DFT results

Calculations on MgZrAg in No. 129 with r²SCAN yield an ab-plane electron-phonon resistivity at 300 K of 9.188 μΩ-cm, a 300 K lattice-scattering resistivity along c of 13.47 μΩ-cm, a λe-ph of 0.209 and an electronic mean free path ℓ at 300 K of 17.48 nm. With GGA-PBEsol, we obtain for Zr4B2TeSe in P-6m2 (on the lattice of Zr4C2TeSe) an ab-plane electron-phonon resistivity at 300 K of 31.86 μΩ-cm, a 300 K lattice-scattering resistivity along c of 54.44 μΩ-cm, a λe-ph of 0.535 and an electronic mean free path ℓ at 300 K of 4.272 nm. With GGA-PBEsol, we obtain for Nb3Au2 in No. 139 an ab-plane electron-phonon resistivity at 300 K of 22.78 μΩ-cm, a 300 K lattice-scattering resistivity along c of 33.42 μΩ-cm, a λe-ph of 0.468 and an electronic mean free path ℓ at 300 K of 5.671 nm. Calculations on AlB2-type titanium diboride in No. 191 with r²SCAN (remark: doubtful: two programs disagree under PBEsol) yield an ab-plane electron-phonon resistivity at 300 K of 6.274 μΩ-cm and a 300 K lattice-scattering resistivity along c of 7.923 μΩ-cm. Experiment gives TiB2 (P6/mmm) a resistivity of 6.7 μΩ cm (single crystal, 298 K, 16.5 and 90 deg orientation to growth axis) and a resistivity of 6.5 μΩ cm (single crystal, along c, 293 K). Calculations on Zr4InN2S in No. 187 (in the unit cell of Zr4InC2S) with r²SCAN yield an ab-plane electron-phonon resistivity at 300 K of 31.38 μΩ-cm, a 300 K lattice-scattering resistivity along c of 105.7 μΩ-cm, a λe-ph of 0.507 and an electronic mean free path ℓ at 300 K of 4.824 nm. With r²SCAN, we obtain for HfPd2Cu in No. 139 an ab-plane electron-phonon resistivity at 300 K of 11.77 μΩ-cm, a 300 K lattice-scattering resistivity along c of 8.707 μΩ-cm, a λe-ph of 0.186 and an electronic mean free path ℓ at 300 K of 13.77 nm. With r²SCAN, we obtain for TiNbSb in No. 107 an ab-plane electron-phonon resistivity at 300 K of 31.34 μΩ-cm, a 300 K lattice-scattering resistivity along c of 22.79 μΩ-cm, a λe-ph of 0.365 and an electronic mean free path ℓ at 300 K of 6.076 nm. With GGA-PBEsol, we obtain for BaNiGa2 in R-3m (on the lattice of BaIrGa2) an ab-plane electron-phonon resistivity at 300 K of 30.65 μΩ-cm, a 300 K lattice-scattering resistivity along c of 106.2 μΩ-cm, a λe-ph of 0.723 and an electronic mean free path ℓ at 300 K of 3.788 nm. Calculations on LaYSiSe in R3m with GGA-PBEsol (remark: doubtful) yield an ab-plane electron-phonon resistivity at 300 K of 46.27 μΩ-cm, a 300 K lattice-scattering resistivity along c of 70.69 μΩ-cm, a λe-ph of 0.168 and an electronic mean free path ℓ at 300 K of 10.17 nm. With r²SCAN, we obtain for Ca2LaY in No. 99 (remark: doubtful) an ab-plane electron-phonon resistivity at 300 K of 190.5 μΩ-cm, a 300 K lattice-scattering resistivity along c of 156.4 μΩ-cm, a λe-ph of 1.174 and an electronic mean free path ℓ at 300 K of 2.135 nm. Calculations on Ta3CN2 in P-62m with r²SCAN yield an ab-plane electron-phonon resistivity at 300 K of 19.37 μΩ-cm, a 300 K lattice-scattering resistivity along c of 52.94 μΩ-cm, a λe-ph of 0.386 and an electronic mean free path ℓ at 300 K of 5.160 nm. With r²SCAN, we obtain for Zr2NbC3 in No. 139 an ab-plane electron-phonon resistivity at 300 K of 28.12 μΩ-cm, a 300 K lattice-scattering resistivity along c of 19.49 μΩ-cm, a λe-ph of 0.615 and an electronic mean free path ℓ at 300 K of 6.165 nm.